DFT results

Task: estimate the DFT-r2SCAN result for a Zn atom (bonded to 4 O; 3.80 Å from the defect) at an O vacancy (charge +2; the missing O was bonded to 1 In and 3 Zn; nearest metals In at 2.1 Å, Zn at 2.3 Å, Zn at 2.5 Å, Zn at 2.8 Å and Ga at 3.4 Å) in amorphous In-Ga-Zn oxide (In:Ga:Zn = 1:1:2) (remark: not checked against measurements; a learned potential made the glass; without the cell's charged background, about 0.2 eV higher per unit of positive charge; with the core hole its sign may differ).
Answer: initial-state Zn 1s core-level shift (CLS) from the mean Zn binding energy in the defect-free film 0.00 eV and initial-state Zn 1s core-level binding energy shift relative to the same atom in the defect-free structure 0.06 eV

Q: What does DFT-r2SCAN give for a Zn atom (bonded to 4 O; to 5 O without the defect; 3.04 Å from the defect) at an O vacancy holding two H (charge 0; as two H on metals; the missing O was bonded to 1 In, 1 Ga and 2 Zn; nearest metals Ga at 1.9 Å, Zn at 2.1 Å, Zn at 3.1 Å, In at 3.3 Å and In at 3.4 Å) in non-crystalline InGaZnO4 formed by cooling at 270 kelvin per picosecond (remark: not checked against measurements; a learned potential made the glass; includes a lasting rearrangement of the glass; with the core hole its sign may differ)?
A: The initial-state Zn 1s core-level shift (CLS) from the mean Zn binding energy in the defect-free film is -0.01 eV and the initial-state Zn 1s core-level binding energy shift relative to the same atom in the defect-free structure is 0.34 eV.